InGaAs (In fraction 0.6875)/GaAsSb (Sb fraction 0.625) heterojunction, (001) orientation, at the in-plane lattice constant of In0.75Al0.25As
functional: HSE06+SOC
ΔE_c (GaAs0.375Sb0.625 relative to In0.6875Ga0.3125As): 0.551 eV
ΔE_v (In0.6875Ga0.3125As relative to GaAs0.375Sb0.625): -0.425 eV
calculated band gap of In0.6875Ga0.3125As: 0.405 eV
calculated band gap of GaAs0.375Sb0.625: 0.532 eV

GaPSb (Sb fraction 0.625)/GaAsSb (Sb fraction 0.4375) heterojunction, (001) orientation, at the in-plane lattice constant of GaAs
functional: HSE06+SOC
ΔE_c (GaAs0.5625Sb0.4375 relative to GaP0.375Sb0.625): -0.107 eV
ΔE_v (GaP0.375Sb0.625 relative to GaAs0.5625Sb0.4375): 0.0539 eV
calculated band gap of GaP0.375Sb0.625: 0.919 eV
calculated band gap of GaAs0.5625Sb0.4375: 0.866 eV

InGaAs (In fraction 0.875)/Al0.25Ga0.75P0.0625Sb0.9375 heterojunction, (001) orientation, at the in-plane lattice constant of InP
functional: HSE06+SOC
ΔE_c (Al0.25Ga0.75P0.0625Sb0.9375 relative to In0.875Ga0.125As): 1.07 eV
ΔE_v (In0.875Ga0.125As relative to Al0.25Ga0.75P0.0625Sb0.9375): -0.567 eV
calculated band gap of In0.875Ga0.125As: 0.369 eV
calculated band gap of Al0.25Ga0.75P0.0625Sb0.9375: 0.873 eV

In0.625Al0.25Ga0.125As/In0.125Ga0.875As0.125Sb0.875 heterojunction, (001) orientation, at the in-plane lattice constant of InP
functional: HSE06+SOC
ΔE_c (In0.125Ga0.875As0.125Sb0.875 relative to In0.625Al0.25Ga0.125As): 0.528 eV
ΔE_v (In0.625Al0.25Ga0.125As relative to In0.125Ga0.875As0.125Sb0.875): -0.935 eV
calculated band gap of In0.625Al0.25Ga0.125As: 0.924 eV
calculated band gap of In0.125Ga0.875As0.125Sb0.875: 0.517 eV

Al0.8125Ga0.1875As0.3125P0.6875/Ge on Ge(110)
functional: HSE06+SOC
remark: this method failed a lab check: barrier for electrons
ΔE_c (Ge relative to Al0.8125Ga0.1875As0.3125P0.6875): 0.0814 eV

InGaAs (In fraction 0.1875)/Al0.375Ga0.625As0.75Sb0.25 heterojunction, (001) orientation, at the in-plane lattice constant of GaAs
functional: HSE06+SOC
ΔE_c (Al0.375Ga0.625As0.75Sb0.25 relative to In0.1875Ga0.8125As): 0.519 eV
ΔE_v (In0.1875Ga0.8125As relative to Al0.375Ga0.625As0.75Sb0.25): -0.141 eV
calculated band gap of In0.1875Ga0.8125As: 1.03 eV
calculated band gap of Al0.375Ga0.625As0.75Sb0.25: 1.41 eV

AlGaN (Al fraction 0.1875)/AlGaN (Al fraction 0.75) heterojunction, (0001) orientation, at the in-plane lattice constant of In0.0625Ga0.9375N
functional: HSE06+SOC
ΔE_c (Al0.75Ga0.25N relative to Al0.1875Ga0.8125N): 0.686 eV
calculated band gap of Al0.1875Ga0.8125N: 3.46 eV
calculated band gap of Al0.75Ga0.25N: 4.41 eV

In0.75Al0.25As0.875Sb0.125/InAlSb (In fraction 0.25) heterojunction, (110) orientation, at the in-plane lattice constant of In0.25Al0.75Sb
functional: HSE06+SOC
ΔE_c (In0.25Al0.75Sb relative to In0.75Al0.25As0.875Sb0.125): 1.45 eV
ΔE_v (In0.75Al0.25As0.875Sb0.125 relative to In0.25Al0.75Sb): -0.122 eV
calculated band gap of In0.75Al0.25As0.875Sb0.125: 0.0853 eV
calculated band gap of In0.25Al0.75Sb: 1.41 eV

SiSn (Sn fraction 0.125)/Si heterojunction, (001) orientation, at the in-plane lattice constant of Si0.875Ge0.125
functional: HSE06+SOC
ΔE_c (Si relative to Si0.875Sn0.125): -0.0445 eV
ΔE_v (Si0.875Sn0.125 relative to Si): 0.432 eV
calculated band gap of Si0.875Sn0.125: 0.660 eV
calculated band gap of Si: 1.05 eV

SiGe (Ge fraction 0.71875)/SiGe (Ge fraction 0.53125) heterojunction, (001) orientation, at the in-plane lattice constant of Si0.5Ge0.5
functional: HSE06+SOC
ΔE_c (Si0.46875Ge0.53125 relative to Si0.28125Ge0.71875): -0.102 eV
ΔE_v (Si0.28125Ge0.71875 relative to Si0.46875Ge0.53125): 0.197 eV
calculated band gap of Si0.28125Ge0.71875: 0.870 eV
calculated band gap of Si0.46875Ge0.53125: 0.965 eV

SiGe (Ge fraction 0.9375)/Si heterojunction, (001) orientation, at the in-plane lattice constant of Si
functional: HSE06+SOC
ΔE_c (Si relative to Si0.0625Ge0.9375): -0.360 eV
ΔE_v (Si0.0625Ge0.9375 relative to Si): 0.984 eV
calculated band gap of Si0.0625Ge0.9375: 0.498 eV
calculated band gap of Si: 1.12 eV

In0.1875Ga0.8125Sb/In0.25Al0.75As on In0.75Ga0.25As(001)
functional: HSE06+SOC
ΔE_c (In0.25Al0.75As relative to In0.1875Ga0.8125Sb): 0.0462 eV
ΔE_v (In0.1875Ga0.8125Sb relative to In0.25Al0.75As): 1.07 eV
calculated band gap of In0.1875Ga0.8125Sb: 0.502 eV
calculated band gap of In0.25Al0.75As: 1.61 eV

GaAsSb (Sb fraction 0.75)/In0.1875Al0.8125As0.75Sb0.25 heterojunction, (001) orientation, at the in-plane lattice constant of In0.75Al0.25As
functional: HSE06+SOC
ΔE_c (In0.1875Al0.8125As0.75Sb0.25 relative to GaAs0.25Sb0.75): 0.329 eV
ΔE_v (GaAs0.25Sb0.75 relative to In0.1875Al0.8125As0.75Sb0.25): 0.608 eV
calculated band gap of GaAs0.25Sb0.75: 0.579 eV
calculated band gap of In0.1875Al0.8125As0.75Sb0.25: 1.52 eV

InAs/Al0.4375Ga0.5625P0.0625Sb0.9375 on InP(001)
functional: HSE06+SOC
ΔE_c (Al0.4375Ga0.5625P0.0625Sb0.9375 relative to InAs): 1.09 eV
ΔE_v (InAs relative to Al0.4375Ga0.5625P0.0625Sb0.9375): -0.473 eV
calculated band gap of InAs: 0.319 eV
calculated band gap of Al0.4375Ga0.5625P0.0625Sb0.9375: 0.940 eV

Si0.90625Ge0.09375/Si0.625Ge0.28125Sn0.09375 on Si0.75Ge0.25(001)
functional: HSE06+SOC
ΔE_c (Si0.625Ge0.28125Sn0.09375 relative to Si0.90625Ge0.09375): 0.156 eV
ΔE_v (Si0.90625Ge0.09375 relative to Si0.625Ge0.28125Sn0.09375): -0.430 eV
calculated band gap of Si0.90625Ge0.09375: 0.986 eV
calculated band gap of Si0.625Ge0.28125Sn0.09375: 0.712 eV

InGaAs (In fraction 0.625)/InAlAs (In fraction 0.0625) heterojunction, (110) orientation, at the in-plane lattice constant of InP
functional: HSE06+SOC
ΔE_c (In0.0625Al0.9375As relative to In0.625Ga0.375As): 0.830 eV
ΔE_v (In0.625Ga0.375As relative to In0.0625Al0.9375As): 0.415 eV
calculated band gap of In0.625Ga0.375As: 0.553 eV
calculated band gap of In0.0625Al0.9375As: 1.80 eV

PbTiO3/NaSbO3 heterojunction, (001) orientation, at the in-plane lattice constant of La0.5Y0.5GaO3
functional: a dielectric-dependent hybrid+SOC
remark: this method failed a lab check: barrier for electrons
ΔE_c (NaSbO3 relative to PbTiO3): -0.779 eV

In0.25Ga0.75As0.25Sb0.75/In0.5625Al0.4375As0.5Sb0.5 heterojunction, (001) orientation, at the in-plane lattice constant of InAs
functional: HSE06+SOC
ΔE_c (In0.5625Al0.4375As0.5Sb0.5 relative to In0.25Ga0.75As0.25Sb0.75): 0.227 eV
ΔE_v (In0.25Ga0.75As0.25Sb0.75 relative to In0.5625Al0.4375As0.5Sb0.5): 0.345 eV
calculated band gap of In0.25Ga0.75As0.25Sb0.75: 0.347 eV
calculated band gap of In0.5625Al0.4375As0.5Sb0.5: 0.919 eV

NaSbO3/BiAlO3 heterojunction, (001) orientation, at the in-plane lattice constant of NdGaO3
functional: a dielectric-dependent hybrid+SOC
remark: this method failed a lab check: barrier for electrons
ΔE_c (BiAlO3 relative to NaSbO3): 0.580 eV

Al0.3125Ga0.6875As/ZnSe on GaAs0.625P0.375(110)
functional: HSE06+SOC
remark: this method failed a lab check: barrier for electrons
ΔE_c (ZnSe relative to Al0.3125Ga0.6875As): -0.232 eV

InGaAs (In fraction 0.4375)/In0.4375Al0.5Ga0.0625As0.875Sb0.125 heterojunction, (001) orientation, at the in-plane lattice constant of InP
functional: HSE06+SOC
ΔE_c (In0.4375Al0.5Ga0.0625As0.875Sb0.125 relative to In0.4375Ga0.5625As): 0.526 eV
ΔE_v (In0.4375Ga0.5625As relative to In0.4375Al0.5Ga0.0625As0.875Sb0.125): 0.0915 eV
calculated band gap of In0.4375Ga0.5625As: 0.627 eV
calculated band gap of In0.4375Al0.5Ga0.0625As0.875Sb0.125: 1.25 eV

GaAsSb (Sb fraction 0.5)/InGaAs (In fraction 0.5) heterojunction, (001) orientation, at the in-plane lattice constant of InP
functional: HSE06+SOC
ΔE_c (In0.5Ga0.5As relative to GaAs0.5Sb0.5): -0.448 eV
ΔE_v (GaAs0.5Sb0.5 relative to In0.5Ga0.5As): 0.359 eV
calculated band gap of GaAs0.5Sb0.5: 0.741 eV
calculated band gap of In0.5Ga0.5As: 0.652 eV

In0.8125Ga0.1875As0.875Sb0.125/In0.75Al0.25As0.875Sb0.125 on InAs(001)
functional: HSE06+SOC
ΔE_c (In0.75Al0.25As0.875Sb0.125 relative to In0.8125Ga0.1875As0.875Sb0.125): 0.284 eV
ΔE_v (In0.8125Ga0.1875As0.875Sb0.125 relative to In0.75Al0.25As0.875Sb0.125): 0.0910 eV
calculated band gap of In0.8125Ga0.1875As0.875Sb0.125: 0.177 eV
calculated band gap of In0.75Al0.25As0.875Sb0.125: 0.552 eV

InGaAs (In fraction 0.3125)/In0.3125Ga0.6875As0.5P0.5 heterojunction, (001) orientation, at the in-plane lattice constant of In0.3125Ga0.6875As0.5P0.5
functional: HSE06+SOC
ΔE_c (In0.3125Ga0.6875As0.5P0.5 relative to In0.3125Ga0.6875As): 0.283 eV
ΔE_v (In0.3125Ga0.6875As relative to In0.3125Ga0.6875As0.5P0.5): 0.295 eV
calculated band gap of In0.3125Ga0.6875As: 0.861 eV
calculated band gap of In0.3125Ga0.6875As0.5P0.5: 1.44 eV